{"formula": "Ba₂Rh(112̄0) surface", "sg": "P3̄m1", "case": "11.1 Å film", "xc": "hybrid DFT (HSE06)", "density of states within about 0.2 eV of the Fermi energy [states/eV per atom]": 0.662}
{"formula": "HfCuGeSi", "sg": "P4/nmm", "xc": "DFT (r2SCAN)", "density of states within about 0.2 eV of the Fermi energy [states/eV per atom]": 0.356}
{"formula": "HfZrMoZn", "sg": "F-43m", "xc": "DFT (PBEsol)", "density of states within about 0.2 eV of the Fermi energy [states/eV per atom]": 0.879, "mean Fermi speed [10⁵ m/s]": 3.765, "Hill shear modulus [GPa]": 44.88, "aggregate Young's modulus Y (VRH) [GPa]": 122.1, "elastic modulus C11 [GPa]": 185.2, "elastic modulus C12 [GPa]": 126.0}
{"formula": "Ta2MoGe2Si4", "sg": "C2", "xc": "HISS+SOC", "density of states within about 0.2 eV of the Fermi energy [states/eV per atom]": 0.197}
{"formula": "Ti₂VSn", "case": "thin film exposing the (110) face, about 12 Å thick (on the ordered crystal's own axes)", "xc": "BEEF-vdW", "remark": "doubtful: the cells may be in different spin or electronic states, so their differences needn't come from the stated change", "density of states within about 0.2 eV of the Fermi energy [states/eV per atom]": 1.156}
{"formula": "Hf₂In₅(100) surface", "sg": "P4/mbm", "case": "5.1 Å film", "xc": "DFT (PBEsol)", "density of states within about 0.2 eV of the Fermi energy [states/eV per atom]": 0.756}
{"formula": "Zr₂Ta₂Rh", "sg": "I4/mmm", "xc": "r²SCAN+D3(BJ)+SOC", "density of states within about 0.2 eV of the Fermi energy [states/eV per atom]": 0.940}
{"formula": "La₃GeS₂(112̄0) surface", "sg": "P3̄m1", "case": "10.6 Å film", "xc": "optB86b-vdW", "density of states within about 0.2 eV of the Fermi energy [states/eV per atom]": 0.514}